Computed values

r²SCAN predicts that La3TaO7 (P-1) has an electrons per atom (filled shells, La 5d) of 1.1, a band centre from the valence band top (filled shells, La 5d) of -2.00 eV, an electrons per atom (filled shells, La 4f) of 0.2, a band centre from the valence band top (filled shells, La 4f) of -0.98 eV, an electrons per atom (filled shells, Ta 5d) of 2.3 and a band centre from the valence band top (filled shells, Ta 5d) of -3.25 eV.
r²SCAN gives SrCuAlGe2 (I-4m2) an electrons per atom (filled shells, Ge 4p) of 3.4 and a band centre from the Fermi level (filled shells, Ge 4p) of -3.51 eV.
r²SCAN predicts that AuZn (I41/amd) has an electrons per atom (filled shells, Au 5d) of 9.8, a band centre from the Fermi level (filled shells, Au 5d) of -5.11 eV, an electrons per atom (filled shells, Zn 3d) of 10 and a band centre from the Fermi level (filled shells, Zn 3d) of -7.82 eV.
r²SCAN predicts that Ba2Pd5Si4 (Cmce) has an electrons per atom (filled shells, Ba 5p) of 6.0, a band centre from the Fermi level (filled shells, Ba 5p) of -13.79 eV, an electrons per atom (filled shells, Pd 4d) of 9.3, a band centre from the Fermi level (filled shells, Pd 4d) of -3.78 eV, an electrons per atom (filled shells, Si 3p) of 3.0 and a band centre from the Fermi level (filled shells, Si 3p) of -3.42 eV.